Within ωB97M-V/C-PCM//B3LYP-D4, Si-Si oxidation in SiH(OH)<sub>2</sub>-SiH<sub>3</sub> (Si cluster model) by aqueous H<sub>2</sub>O<sub>2</sub> + NH<sub>3</sub> (3 further explicit waters, etchant at 1 mol/L, its parts already together, multistep oxidation) (remark: this method missed its lab check; the change with temperature is unreliable) is found to have a log10 of the Eyring rate constant per bond (s⁻¹) at 80 °C and 1 M preassociated etchant of 4.3. Ti–O bond cleavage in the titanium silicate cluster model Ti(OSiH<sub>3</sub>)<sub>2</sub>(OH)–OSiH<sub>3</sub> by aqueous H<sub>2</sub>O<sub>2</sub> with the reagent's O–O bond left intact (3 further explicit waters, etchant at 1 mol/L, a path on which the metal first binds the new group) was studied in PBE0-D3(BJ)/SMD//B3LYP-D4 (remark: this method missed its lab check; the change with temperature is unreliable; the metal has fewer neighbors than in many solids, so may react far more easily than its film; the metal may hold too few waters; ωB97M-V's barriers on metals are below measured ones; forms with a further bridge, which can be much lower, were left out), where its decadic logarithm of the Eyring–Polanyi rate per bond in s⁻¹ at 80 °C with etchant at 1 mol dm⁻³ equals 4.4. Within r²SCAN-D4/SMD//B3LYP-D4, Si–O bond breaking in SiF<sub>3</sub>-OAl(OH)<sub>2</sub>(H<sub>2</sub>O) (a cluster representing aluminum silicate) via H<sub>3</sub>O⁺-assisted hydrolysis in water (3 further explicit waters, etchant at 1 mol/L, associative path) (remark: this method missed its lab check; the change with temperature is unreliable; the metal has fewer neighbors than in many solids, so may react far more easily than its film; the metal may hold too few waters; forms with a further bridge, which can be much lower, were left out) is found to have a decadic logarithm of the Eyring–Polanyi rate per bond in s⁻¹ at 80 °C with etchant at 1 mol dm⁻³ of 7.3 and a decadic logarithm of the Eyring–Polanyi rate per bond in s⁻¹ at 160 °C with etchant at 1 mol dm⁻³ of 8.2. Si–H oxidation in SiH(GeH<sub>3</sub>)(OH)–H (SiGe cluster model) by H<sub>2</sub>O<sub>2</sub>(aq) (3 further explicit waters, etchant at 1 mol/L, multistep oxidation) was studied in ωB97M-V/C-PCM//B3LYP-D4 (remark: this method missed its lab check; the change with temperature is unreliable), where its decadic logarithm of the Eyring–Polanyi rate per bond in s⁻¹ at 80 °C with etchant at 1 mol dm⁻³ equals -8.6. Within LC-ωPBE-D3(BJ)/SMD//B3LYP-D4, the Si–N bond-breaking reaction between H2F3⁻ and a cluster mimicking silicon nitride (Si(OH)3-NHSi(OH)3) under aqueous conditions (3 additional explicit water molecules, 1 M etchant, associative mechanism) (remark: this method missed its lab check; the change with temperature is unreliable; ωB97M-V's Si-N barriers are far below those from measured etch rates) is found to have a decadic logarithm of the Eyring–Polanyi rate per bond in s⁻¹ at 80 °C with etchant at 1 mol dm⁻³ of 4.4. Within LC-ωPBE-D3(BJ)/SMD//B3LYP-D4, the water-phase oxidation of Ge-H in the SiGe model cluster Ge(SiH<sub>3</sub>)<sub>3</sub>-H by H<sub>2</sub>O<sub>2</sub> with HCl (3 further explicit waters, etchant at 1 mol/L, its parts already together, one-step oxidation) (remark: this method missed its lab check; the change with temperature is unreliable; ωB97M-V's barriers for Ge and SiGe are far above those from measured etch rates) is found to have a log10 of the Eyring rate constant per bond (s⁻¹) at 80 °C and 1 M preassociated etchant of -9.9. Within PBE0-D3(BJ)/SMD//B3LYP-D4, the aqueous cleavage of the Si-Ge bond of SiH2-Ge on an edge of a ten-atom cage cut from silicon and capped with H, as on a (100) face, with Si elsewhere (a cluster model of SiGe) by water (3 further explicit waters, in pure water, direct path with no adduct) (remark: this method missed its lab check; the change with temperature is unreliable; ωB97M-V's barriers for Ge and SiGe are far above those from measured etch rates) is found to have a log10 of the reaction rate per bond in 1/s from the Eyring equation for pure water at 80 °C of -2.4 and a log10 of the reaction rate per bond in 1/s from the Eyring equation for pure water at 160 °C of -1.1. Within r²SCAN-D4/SMD//B3LYP-D4, the aqueous cleavage of the Si-Si bond of SiH(OSiH3)2-SiH3 (a cluster model of silicon's native oxide) by F⁻ with NH4⁺ (3 further explicit waters, etchant at 1 mol/L, its parts already together, associative path) (remark: this method missed its lab check; the change with temperature is unreliable; B3LYP-D4 and ωB97M-V disagree, so the saddle may be misplaced) is found to have a log10 of the Eyring rate constant per bond (s⁻¹) at 80 °C and 1 M preassociated etchant of 2.4. Within ωB97M-V/C-PCM//B3LYP-D4, the acetic acid-assisted hydrolysis of the Si-N bond of Si(NHSiH<sub>3</sub>)<sub>2</sub>F-NHSiH<sub>3</sub> (a cluster model of silicon nitride) in aqueous solution (3 further explicit waters, etchant at 1 mol/L, associative path) (remark: this method missed its lab check; the change with temperature is unreliable; ωB97M-V's Si-N barriers are far below those from measured etch rates) is found to have a decadic logarithm of the Eyring–Polanyi rate per bond in s⁻¹ at 80 °C with etchant at 1 mol dm⁻³ of 3.1. Si–O bond scission in Si(CH<sub>3</sub>)(OH)<sub>2</sub>-OSiH<sub>3</sub>, a molecular model of low-k organosilicate glass, via acidic hydrolysis with H<sub>3</sub>O⁺ in water (no further explicit waters, etchant at 1 mol/L, associative path) was studied in r²SCAN-D4/SMD//B3LYP-D4 (remark: this method missed its lab check; the change with temperature is unreliable; with so few waters the barrier may be far off), where its decadic logarithm of the Eyring–Polanyi rate per bond in s⁻¹ at 80 °C with etchant at 1 mol dm⁻³ equals 1.0 and its decadic logarithm of the Eyring–Polanyi rate per bond in s⁻¹ at 160 °C with etchant at 1 mol dm⁻³ equals 3.1. the aqueous cleavage of the Si-O bond of SiF3-OAl(OH)2(H2O) (a cluster model of a silicate of Al) by HF with H3O⁺ (3 further explicit waters, etchant at 1 mol/L, its parts already together, associative path) was studied in LC-ωPBE-D3(BJ)/SMD//B3LYP-D4 (remark: this method missed its lab check; the change with temperature is unreliable; the metal has fewer neighbors than in many solids, so may react far more easily than its film; the metal may hold too few waters; forms with a further bridge, which can be much lower, were left out), where its log10 of the Eyring rate constant per bond (s⁻¹) at 80 °C and 1 M preassociated etchant equals 5.4. the aqueous cleavage of the Ge-Ge bond of Ge(GeH3)(OH)F-GeH3 (a cluster model of germanium) by HF (3 further explicit waters, etchant at 1 mol/L, associative path) was studied in PBE0-D3(BJ)/SMD//B3LYP-D4 (remark: this method missed its lab check; the change with temperature is unreliable; ωB97M-V's barriers for Ge and SiGe are far above those from measured etch rates), where its decadic logarithm of the Eyring–Polanyi rate per bond in s⁻¹ at 80 °C with etchant at 1 mol dm⁻³ equals -9.4.